Calculations on sillimanite (Al2SiO5) in Pnma with an optimally tuned hybrid (PBE-based) yield a calculated lowest direct band gap minus fundamental band gap from the optimally tuned hybrid of 0.16 eV, an optimally tuned α<sub>SR</sub> of 37.2 % and a Wannier spread Ω of the orbital used for tuning of 0.82 Å².